amorphous InGaZnO4, Ga atom (neighbours O at 1.83, 1.87, 1.88 and 1.88 Å; nearest metal Ga at 2.92 Å; 4.43 Å from the defect) at an O vacancy (charge +1; the missing O was bonded to 2 In and 1 Zn; nearest metals In at 1.9 Å, In at 1.9 Å, Zn at 2.9 Å, Zn at 3.4 Å and Ga at 3.6 Å) by DFT (r2SCAN) (remark: not checked against measurements; a learned potential made the glass; this method's Ga and In couplings were 30 to 70% too small in two measured radicals; the isotropic part lacks core polarization; this form is never the stable one in HSE06) => isotropic component of the ⁶⁹Ga hyperfine coupling tensor 23.2 MHz, ⁶⁹Ga principal HFCC (smallest in magnitude) 20.4 MHz, ⁶⁹Ga hyperfine coupling Ayy (intermediate-magnitude principal value) 21.0 MHz, largest-magnitude principal value of the ⁶⁹Ga hyperfine tensor 28.3 MHz
H/Si(100)-(2×1) (1 ML, one H per dimer atom), Cl atom (bonded to Si of the surface) of reacted ClF3 (split into Cl (on Si) and 3 × F (on Si)), coverage 0.85 per nm² by PBEsol ΔSCF on r2SCAN+rVV10 geometries (remark: other products may be lower) => EB(Cl 2p3/2) (adsorbate-free surface E_vac = 0, calibrated to one experimental line) 203.79 eV
zinc blende Ge₀.₅Si₀.₅, tantalum interstitial (Taᵢ) by r2SCAN with HSE06 band edges (remark: a lower state may be missing; spin-orbit coupling matters here, and is left out; less sure for a partly filled d or f shell) => (+1/0) level relative to the valence band maximum 0.51 eV, (+1/0) level's depth below the conduction band minimum 0.59 eV, (0/−1) level relative to the valence band maximum 0.94 eV, (0/−1) level's depth below the conduction band minimum 0.16 eV
the gas-phase protolysis SiH3N(CH3)2 + HCOOH → SiH3OCHO + HN(CH3)2 by r2SCAN-D4//ωB97X-D3(BJ) => ΔH_rxn at 298 K -33.2 kJ/mol